Simulation summary

1. MnW$_{3}$ (R$\bar{3}$m): DFT-PBE total magnetic moment per atom 0.35 μB/atom
2. Ge3C (P-6m2), neutral Ge vacancy (site 3 of 3), 32-atom cell: DFT (r2SCAN) density of states N(E) averaged over approximately E$_{F}$ ± 0.4 eV 0.202 states/eV per atom
3. α-tungsten, neutral point defect B$_{i}$, 32-atom cell: MS2 density of states N(E) averaged over approximately E$_{F}$ ± 0.4 eV 0.483 states/eV per atom
4. ordered KCd$_{0.5}$Zn$_{0.5}$Bi (P$\bar{6}$m2): DFT-PBEsol formation energy -0.25 eV/atom
5. AuGe$_{7}$PtSn (P1): DFT-PBE (remark: doubtful: it includes the strain energy of another functional's geometry) energy of mixing ΔE$_{mix}$ (reference states: PtAuSn$_{8}$ and PtAuGe$_{8}$, both in space group C222) 9.275 meV atom⁻¹
6. rock-salt magnesium sulphide, neutral point defect V$_{S}$, 32-atom cell, Mg-rich: revTPSS (remark: doubtful: it includes the strain energy of another functional's geometry) formation energy 1.31 eV
7. Ag$_{3}$CuSn$_{2}$(010) surface (Immm), 6.3 Å film: DFT-PBE (remark: doubtful: it includes the strain energy of another functional's geometry) surface energy 0.75 J/m²
8. AlAsGaN(11$\bar{2}$0) surface (P3m1), 7.2 Å film: SevenNet-l3i5 (machine-learned potential) surface energy 0.14 J/m²
9. GeSb$_{2}$Se$_{4}$ (R3m), free-standing 2D crystal, 1 layer: hybrid DFT (HSE06) (remark: doubtful) electron affinity (EA) 5.51 eV
10. GeSi$_{5}$ (P$\bar{3}$m1), point defect Bi$_{Ge}$, 1 in 6: DFT-PBE unit-cell parameter a 3.920 Å, c-axis length 19.25 Å, mean distance between the dopant and its 4 nearest neighbours 2.660 Å, change in average atomic volume 1.584 %
11. La$_{3}$Sc(0001) surface (P6$_{3}$/mmc), 5.7 Å film: DFT (LDA) surface energy 0.89 J/m²
12. Cu$_{2}$S$_{2}$Sr(100) surface (I4/mmm), 11.2 Å film: r²SCAN+D3(BJ)-ATM surface energy 1.10 J/m²
13. ordered MoSe$_{0.25}$Te$_{1.75}$ (P3m1), point defect Sb$_{Te}$ (site 3 of 7), 1 in 21: PET-OMat-S (machine-learned potential) (remark: doubtful: it includes the strain energy of another functional's geometry) energy of substitution 1.00 eV
14. CdSnS3 (R-3): DFT-PBE hole conductivity effective mass (directional harmonic mean) 0.818 m₀, G$_{H}$ 11.32 GPa, E$_{VRH}$ 31.96 GPa, elastic stiffness constant C$_{11}$ 109.3 GPa, elastic stiffness constant C$_{12}$ 61.07 GPa
15. CuPt-ordered GaAs$_{0.5}$Sb$_{0.5}$: DFT-PBE (remark: doubtful: it includes the strain energy of another functional's geometry) formation energy -0.22 eV/atom
16. ordered Ga$_{0.5}$Al$_{0.5}$P, (11$\bar{2}$0) thin film, about 8 Å thick ({110} on the underlying cubic axes), with As for the outermost P: DFT-PBE theoretical energy gap 1.06 eV